Computed values

[DFT-PBEsol] Ni substituting for Si at the coincidence interface of Si-terminated NiSi2(111) with Ti-terminated TiN(111), TiN strained -2.8% and -2.8% to fit a 7:12 surface-cell match at 10.9°, antisite density one per 0.88 nm² (remark: the same calculation in r2SCAN missed its lab check; an idealized interface, with no sites tried inside the TiN; the conductor would break within itself first): Rice–Wang ΔW per antisite atom segregated to the NiSi2 fracture surface (negative if embrittling) = -0.01 eV
[scalar-relativistic r²SCAN] an isolated pair of neutral H and Ar atoms, lowest electronic state found, positive if the Ar end is positive: dipole moment at a separation of 1.2 Å = 2.02 D, dipole moment at a separation of 1.3 Å = 1.85 D, dipole moment at a separation of 1.4 Å = 1.64 D, dipole moment at a separation of 1.5 Å = 1.43 D, dipole moment at a separation of 1.6 Å = 1.24 D, dipole moment at a separation of 1.8 Å = 0.91 D
[RPBE//rev-vdW-DF2] NH3 on C6H6/Mo(110) at a precoverage of 1.7 C6H6/nm², slab area 1.75 × 10⁻¹⁴ cm² per cell (remark: the same calculation in rev-vdW-DF2 missed its lab check on clean surfaces): adsorption energy E_ads (negative = bound) = -0.19 eV
[RPBE] S substituting for Si at the coincidence interface of C54 TiSi2(001) with Ta-terminated WC-type TaN(0001), one solute atom per 1.38 nm², matched at 7:19 surface cells, rotated by 4.2°, TaN strained by -1.2% and -1.8%, with a the shortest axis and c the longest (remark: the same calculation in r2SCAN missed its lab check; an idealized interface, with no sites tried inside the TaN; the conductor would break within itself first): change in Griffith work of interfacial separation per solute atom (Rice-Wang, negative if embrittling), solute on the TiSi2 fracture surface = -0.55 eV